DFT results

VRh in Pm-3m by OFR2 → energy of formation -0.21 eV per atom
Ta2NbWRu2 in Cmmm, +1.5% [001] uniaxial strain by DFT-PBEsol → density of states within about 0.2 eV of the Fermi level 0.674 states/eV per atom, energy relative to the unstrained cell 2.406 meV/atom, uniaxial stress, positive in tension 3.313 GPa
MgCd2Zn3O6 in P3m1 by DFT-r2SCAN → energy of formation -1.63 eV per atom
Sc3InN4 in I4/mmm, +2% uniaxial strain along [001], other dimensions held by r2SCAN0 → theoretical smallest direct gap 2.817 eV